## NiF2(110), ligand transfer F* + AlCl(CH3)2 → Cl* + AlF(CH3)2, which hands Cl to a top Ni atom (originally bonded to 5 F), 1.20 nm² cell
rev-vdW-DF2//r2SCAN+rVV10 results
remark: not checked against measurements; the ligand ends on another atom
reaction energy ΔE = E(separated products) − E(separated reactants): -0.70 eV

## uncovered (110) face of tungsten, band of the antisymmetric W-O stretch of O bonded to Mo and three W (one mode per cell) at the reacting site after the step MoO2Cl* → MoO2* + Cl* (earlier: MoO2Cl2 dissociates at its bond to Cl), computational cell 1.1 nm² in area
DFT-PBEsol results
remark: not checked against measurements; other bonds also changed, which the equation doesn't show; the product may have lower forms
IR intensity per cell with the field normal to the surface: 0.1 km/mol

## uncovered (111) face of aluminum, band of the antisymmetric N-C stretch of CH3 bonded to N (mixed with the rock of CH3 bonded to N; the lower in wavenumber of 2 such; one mode per cell) at the reacting site after the step SiMe3* → SiMe2* + Me* (earlier: SiMe3(NMe2) dissociates at its bond to NMe2), computational cell 1.1 nm² in area
rev-vdW-DF2 results
remark: the product may have lower forms
mean internuclear distance r of the bonds taking part in the stretch: 1.482 Å

## amorphous In-Ga oxide (In:Ga = 2:1), O atom (bonded to 4 In at 2.06 to 2.36 Å), defect-free, quenched sample 3
r2SCAN with semicore states results
remark: such values missed their lab check; a learned potential made the glass
electric quadrupole coupling constant C_Q of the O-17 nucleus: 2.60 MHz

## slab of GaN with SiO$_2$-covered polar faces, N atom (bonded to 1 Si at 1.70 Å and 3 Ga at 2.03 to 2.08 Å; bonded to the added Si; 1.3 Å into the GaN from the interface at the Ga face (0001) of GaN) at a Ga dangling bond (backed by three N) with Si in place of the Ga (charge +2; 1.3 Å into the GaN from the interface at the Ga face (0001) of GaN) in a stack
HSE06 ΔSCF results
remark: atoms' shifts narrowly missed their lab check; one small model of the interface
N 1s chemical shift relative to the same atom in the absence of the defect: 1.86 eV

## bare (110)-oriented RuAl surface, ordered monolayer of the amine C4H11N (R-NH2 → RNH2*, R = butyl), molecular coverage 3.99 nm⁻², 1 per periodic cell
rev-vdW-DF2 results
remark: this kind of calculation missed its lab check; r2SCAN+rVV10's magnetism here may be an artefact; such tilts were far too large
tilt angle of the tails relative to the surface normal: 55 °

## freestanding nanosheet of polar Pmn2_1-phase HfO$_2$ with (100) faces and 8 cation layers, indexing cell 3.4 Å × 5.1 Å × 3.8 Å, H$_2$O uptake of 2 per 39 Å² per side
r2SCAN+rVV10 results
remark: not checked against measurements
separation of cation layers 1 and 2 (layer 1 outermost, mean of the two faces): 1.621 Å
separation of cation layers 2 and 3 (layer 1 outermost, mean of the two faces): 1.738 Å
separation of cation layers 3 and 4 (layer 1 outermost, mean of the two faces): 1.681 Å
separation of cation layers 4 and 5 (layer 1 outermost, mean of the two faces): 1.724 Å

## near-interface As vacancy in HfO$_2$/GaAs(110), 0.9 Å into the GaAs from interface 1, the upper (110) face of GaAs against HfO2, at a site bonded to 3 Ga + 1 Hf, Fermi level at the VBM of GaAs, against grey As
DFT-r2SCAN results
remark: one site in one model; not checked against measurements
ΔH$_f$ (q = +3): 2.73 eV
ΔH$_f$ (q = +2): 2.76 eV

## hexagonal TaN in P-6m2, Au interstitial migration
DFT-r2SCAN results
gold Bader net charge in the minimum-energy state: -0.93 e
m_Au, lowest-energy state: 0.09 Bohr magnetons
relaxation volume Ω$_{rel}$ of the lowest-energy state: 28.6 Å3
shortest Au-N distance in the lowest-energy state: 2.04 Å
shortest Au-Ta distance in the lowest-energy state: 2.42 Å

## rock-salt MgO, substitutional Sc impurity at the Mg site neighboring a substitutional Ga impurity at the Mg site, charge +1, spin 1/2, about C2v symmetry, nucleus: Sc with 6 O at 2.09 to 2.12 Å, part of the defect, 3.07 Å from the atom with the most spin
DFT-HSE06 results
remark: this charge is never the stable one
Voronoi spin population of the atom: 0.001 electrons
N$_p$↑ − N$_p$↓ in the atom's PAW sphere: -0.001 electrons
d-projected spin magnetization within the atom's PAW sphere: -0.004 electrons

## surface reaction CH$_4$(ads) → CH$_3$(ads) + H(ads) on Al/Co-terminated CoAl(110) initially covered with AlCl at 4.4 per nm², slab area 0.91 × 10⁻¹⁴ cm² per cell
harmonic transition-state theory on optB88-vdW//rev-vdW-DF2 results
remark: the same calculation in rev-vdW-DF2 missed its lab check on clean surfaces' barriers
300 °C reverse rate constant per site at unit coverages, log10(k/s⁻¹): 5.5
log10 of the reactive sticking coefficient at 300 °C, neglecting site blocking by the layer: -5.2

## CdTe in F-43m, in shear on (111) along [-1-12], other stresses relaxed
DFT-r2SCAN results
Cd-Te bond length (most elongated bond of this type) under a shear strain of 0%: 2.838 Å
Cd-Te bond length (most elongated bond of this type) under a shear strain of 1.4%: 2.838 Å
Cd-Te bond length (most elongated bond of this type) under a shear strain of 3.5%: 2.840 Å
Cd-Te bond length (most elongated bond of this type) under a shear strain of 7%: 2.842 Å
Cd-Te bond length (most elongated bond of this type) under a shear strain of 10.5%: 2.848 Å
Cd-Te bond length (most elongated bond of this type) under a shear strain of 14%: 2.856 Å

## Si(001)/SiO$_2$/Hf$_{0.5}$Zr$_{0.5}$O$_2$ stack, O atom (bonded to 1 Si at 1.59 Å and 1 Zr at 1.98 Å with an angle of 170°; 2.4 Å from the defect's centre; 0.1 Å into the amorphous SiO2 from the SiO2/Hf0.5Zr0.5O2 interface nearest the channel's lower face) at interstitial H (charge -1; 1.6 Å into the amorphous Hf0.5Zr0.5O2 from the SiO2/Hf0.5Zr0.5O2 interface nearest the channel's lower face) in a stack
r2SCAN ΔSCF on HSE06 geometries results
remark: atoms' shifts narrowly missed their lab check; one small model of the interface; includes a wider rearrangement of the stack
O 1s core-level shift relative to the mean binding energy inside the defect-free amorphous SiO$_2$ on the channel's upper face: -1.41 eV

## cubic BAs in F-43m, As on B's site next to a vacancy of B, charge -1, atom: As with 3 B at 2.07 Å, 2.0 Å from the defect
HSE06 ΔSCF on r2SCAN geometries results
remark: such values missed their lab check; one k-point can split like atoms by about 0.3 eV
As 3d core-electron binding energy shift (ΔCEBE) relative to the pristine lattice: -1.79 eV

## near-interface V_Ga, fully strained (pseudomorphic) Al$_{0.5}$Ga$_{0.5}$N on GaN(0001), 3.5 Å into the Al0.5Ga0.5N from interface 2, the N face, (000-1), of GaN against Al0.5Ga0.5N, at a site bonded to 4 N, Fermi level at the VBM of GaN, against α-Ga
DFT-HSE06 results
remark: one site in one model; a hybrid's energy for a metal is a doubtful reference; not checked against measurements
ΔH$_f$ (q = 0): 7.83 eV
ΔH$_f$ (q = -1): 9.06 eV
ΔH$_f$ (q = -2): 10.72 eV
ΔH$_f$ (q = -3): 12.74 eV

## the gas-phase protolysis Pt(CH3)2CpCl + HCl → Pt(CH3)CpCl2 + CH4
transition-state theory with Eckart tunneling on ωB97M-V//ωB97X-D3(BJ) results
remark: this method missed its lab check on rates
decadic logarithm of the reaction rate constant in cm³ per molecule per second at 100 °C in the high-pressure limit: -32.5
decadic logarithm of the reaction rate constant in cm³ per molecule per second at 200 °C in the high-pressure limit: -28.4
decadic logarithm of the reaction rate constant in cm³ per molecule per second at 300 °C in the high-pressure limit: -25.8
decadic logarithm of the reaction rate constant in cm³ per molecule per second at 400 °C in the high-pressure limit: -23.9

## decomposition of SiH$_3$N(CH$_3$)$_2$* to N(CH$_3$)$_2$* + SiH$_3$* on Si-covered Ru/Si-terminated RuSi(110) (CsCl structure type) at 14.4 Si/nm², slab area 0.97 × 10⁻¹⁴ cm² per cell
harmonic transition-state theory on RPBE//rev-vdW-DF2 results
remark: the surface itself rearranges
300 °C reverse rate constant per site at unit coverages, log10(k/s⁻¹): -2.5

## water attack on the SiN_x model cluster SiF$_3$-N(SiH$_3$)$_2$ in the aqueous phase with rupture of the Si–N bond, associative route in pure H₂O, 6 explicit waters in addition to the reactants
ωB97M-V/SMD//B3LYP-D4 results
remark: this method missed its lab check
ΔG(isolated reactants → Si–N cleavage TS4) at 25 °C: 10.9 kJ mol⁻¹
ΔG of the product complex vs. separated reactants (25 °C): -22.2 kJ mol⁻¹

## wurtzite GaN, Li at an interstitial site neighboring a substitutional Al impurity at the Ga site, defect charge of +1
DFT-r2SCAN results
remark: such values missed their lab check, which had only other elements
average initial-state Ga 2p core-level shift (CLS, binding-energy scale) from pristine bulk for 2 atoms in the shell 2.0 Å from the defect center, lower in value of the shell's 2 environments: 0.63 eV
initial-state Ga 2p core-level shift (CLS, binding-energy scale) from pristine bulk for one atom in the shell 2.0 Å from the defect center, higher in value of the shell's 2 site classes: 0.70 eV
initial-state ΔE$_B$(Ga 2p), defective minus perfect crystal, for a single atom 3.8 Å from the defect centre (lower signed value of 2 site types there): 0.59 eV
Ga 2p BE(defective) − BE(pristine), initial state only, 2-atom mean for the higher-valued of 2 kinds of site at 3.8 Å from the defect centre: 0.66 eV

## the reaction CHC(CF3)O* + O* → CC(CF3)O* + OH* on Ir(100)
harmonic transition-state theory on RPBE//rev-vdW-DF2 results
base-10 logarithm of the per-site forward rate constant in s⁻¹ at 200 °C and unit coverages: 5.9
base-10 logarithm of the per-site forward rate constant in s⁻¹ at 300 °C and unit coverages: 7.1
base-10 logarithm of the per-site forward rate constant in s⁻¹ at 400 °C and unit coverages: 8.0
300 °C reverse rate constant per site at unit coverages, log10(k/s⁻¹): 7.5

## (101) surface of α-cristobalite SiO$_2$ with 4.9 Q³ silanols/nm², band of the O-H stretch of weakly hydrogen-bonded OH bonded to Si (the lower in wavenumber of 2 such; 2 modes per cell) at the reacting site before the step O-SiMe3* + Sn(NMe2)4 → O-Sn(NMe2)3* + SiMe3(NMe2) (earlier: SiMe3(NMe2) binds at O-H and loses NMe2 as HNMe2), computational cell 1.6 nm² in area
rev-vdW-DF2 results
remark: such values missed their lab check in r2SCAN+rVV10
intensity-weighted band center in the harmonic approximation: 3538 cm-1

## Si in Fd-3m, interstitial Be at the 90° Shockley partial, Burgers vector 1/6⟨112⟩, line along ⟨110⟩, glide plane (111), core structure: glide set, with the single-period reconstruction, one defect per 15.4 Å of line
dielectric-dependent r2SCAN hybrid on r2SCAN geometries results
remark: the same calculation in r2SCAN missed its lab check; the clean core has a lower form, which was corrected for
defect–dislocation binding energy at midgap E$_F$, q = 0 at the core and q = +1 in the bulk, positive for attraction: 1.06 eV

## In$_2$O$_3$ (Ia-3) doped with bismuth to 9.5×10²⁰ cm⁻³ (3.12% of the indium sites), periodically repeated neutral dopants, site with 6 O neighbors and point symmetry -3, r2SCAN lattice constants of the pristine host, no SOC
LAK on r2SCAN geometries results
remark: not checked against measurements; another form is close in energy, and other methods may prefer it
doping-induced valence band edge shift (aligned at the host cores): -0.026 eV
VBM spectral weight: 97 %
Bi character at the top of the valence band: 0.2 %

## Al-site Ge near the a-Al$_2$O$_3$/a-InGaZnO$_4$ interface, site in the amorphous Al$_2$O$_3$ film, 0.5 Å off interface 2, CN = 4 (O)
DFT-HSE06 results
remark: one site in one model
net magnetic moment (spin only) in charge state +1: 0.00 Bohr magnetons
nearest-neighbour distance of the Ge atom (Ge–O), q = +1: 1.719 Å
q$_{IAO}$(Ge), charge state +1: 1.61 e

## cleavage of the Zr–O bond by the oxygen atom of NH$_2$OH in a Zr(OH)$_3$-OZr(OH)$_3$ cluster representing ZrO$_2$ in water, extra explicit waters: 3, etchant: 1 M, path: new group binds to the metal first
LC-ωPBE-D3(BJ)/SMD//B3LYP-D4 results
remark: this method missed its lab check; the change with temperature is unreliable; the metal has fewer neighbors than in many solids, so may react far more easily than its film; the metal may hold too few waters; ωB97M-V's barriers on metals are below measured ones; forms with a further bridge, which can be much lower, were left out
decadic logarithm of the Eyring–Polanyi rate per bond in s⁻¹ at 80 °C with etchant at 1 mol dm⁻³: 5.3

## the reaction Ni(CO)4(g) + 2 SiH3Cl(g) → NiSi(s) + SiH2Cl2(g) + 4 CO(g) + 2 H2(g)
ωB97M-V with measured sublimation enthalpies and rev-vdW-DF2's formation energy of the solid results
remark: this method missed its lab check
change in enthalpy on reaction, ΔH, at 298 K: -0.50 eV

## non-crystalline In–Ga–Zn oxide with [In]:[Ga]:[Zn] = 3:1:1, O atom (bonded to 2 In and 1 Ga; 3.01 Å from the defect) at an O vacancy (charge 0; the missing O was bonded to 4 In; nearest metals In at 1.8 Å, In at 1.9 Å, In at 2.3 Å, In at 2.8 Å and Zn at 3.8 Å)
LAK on r2SCAN geometries results
remark: such values missed their lab check; a learned potential made the glass; the structure isn't a minimum in HSE06; includes a lasting rearrangement of the glass
electric quadrupole coupling constant C_Q of the O-17 nucleus: 4.68 MHz

## Ni at the symmetric Σ9 (114)[1-10] tilt GB in Rh (fcc), areal solute density 0.82 atoms/nm²
DFT-PBEsol results
remark: the same calculation in r2SCAN missed its lab check
impurity segregation energy at its preferred segregation site, relative to its preferred site in bulk rhodium (negative if bound): -0.26 eV

## AlN (P63mc) with Sn on 6.25% of the Al sites (3.0×10²¹ cm⁻³), periodic array of neutral dopants, at the undoped r2SCAN lattice, no spin-orbit coupling
HSE06 on r2SCAN geometries results
remark: not checked against measurements
net magnetisation per impurity atom: 1 Bohr magnetons
magnetisation projected onto the Sn atom: 0.20 Bohr magnetons
magnetization on the sites adjacent to Sn: 0.46 Bohr magnetons

## corundum (Al$_2$O$_3$), substitutional Zr impurity at the Al site neighboring a substitutional La impurity at the Al site, energetically preferred configuration in each charge state
DFT-r2SCAN results
remark: not checked against measurements
charge-state -1 relaxation volume, Fermi level pinned to the valence band edge: 34.2 Å3
relaxation volume of the defect with charge -1, electron chemical potential at the CBM: 26.3 Å3

## transition state of the gas-phase abstraction Al(CH3CH(CH3)O)(CH3)2 + CF3 → Al(CH3CH(CH3)O)(CH2)(CH3) + CHF3, doublet reaction channel
ωB97X-D3(BJ) results
bond-breaking C···H distance: 1.29 Å
breaking-bond C-H MBO: 0.61
r_C–H (forming bond): 1.42 Å
C–H Mayer bond order (forming bond): 0.42

## non-crystalline In–Ga–Zn oxide with [In]:[Ga]:[Zn] = 4:1:1, In atom (bonded to 6 O at 2.09 to 2.40 Å), pristine, quenched model 6
r2SCAN with semicore states results
remark: such values missed their lab check, which had only other elements; a learned potential made the glass
¹¹⁵In NMR quadrupolar coupling parameter C_Q: 204 MHz